First-principles data

When a (110) film of Y2NiZn (about 10 Å thick) is calculated with vdW-DF-cx, the electron work function is 2.7 eV. When a neutral Se-site vacancy (site 1 of 2) in Pb4SnSe2Te3 (No. 44) (30-atom supercell, referenced to the pure elements) is calculated with PBEsol, the formation energy E_f is 2.2 eV. We ran r²SCAN on Sc4Au2AgGa(11-20) (No. 166) (film thickness 7.1 Å) and found that its electron work function is 3.8 eV. When Ni at the Mn position in V3Mn2Fe (No. 123) (on 1 of 8 sublattice sites) is calculated with PBEsol+DMFT, the maximum long-time d-shell magnetic moment in the paramagnetic phase is 0.905 Bohr magnetons and the largest instantaneous d-shell magnetic moment is 2.030 Bohr magnetons. When LaTlInBiSe4 (No. 10) is calculated with PBEsol0 (remark: doubtful: it includes the strain energy of another functional's geometry), the E_mix (ref. LaIn2BiSe4 and LaTl2BiSe4, both P2/m) is 5.563 meV/atom. We ran HSE06 on Sc at the Ta position (site 1 of 2) in TiTa2NbC4 (No. 99) (on 1 of 8 sublattice sites) (remark: doubtful) and found that its energy of substitution is -0.5 eV. We ran HSE06 on Sc5MnCu4(101) (No. 123) (film thickness 12.5 Å) (remark: doubtful: it includes the strain energy of another functional's geometry) and found that its surface formation energy is 1.6 J/m2. We ran HISS on SrSnS2 (Pmn21) and found that its calculated band gap is 1.0 eV. When TiCu2(10-10) (No. 191) (film thickness 7.3 Å) is calculated with r2SCAN+D3(BJ)-ATM, the DOS near EF (about ±0.2 eV) is 0.947 states/eV per atom. When Rb2LiCrI6(10-10) (No. 164) (film thickness 6.8 Å) is calculated with PBEsol, the max. atomic spin moment ms is 3.034 Bohr magnetons. We ran r²SCAN on the neutral Br self-interstitial in Cs2NbBr2I4 (No. 139) (36 atoms per supercell) and found that its DOS near EF (about ±0.4 eV) is 0.692 states/eV per atom. We ran r2SCAN+SOC on Sn at the Si position (site 1 of 2) in Zr2Si (No. 157) (on 1 of 9 sublattice sites) and found that its DOS near EF (about ±0.4 eV) is 0.710 states/eV per atom.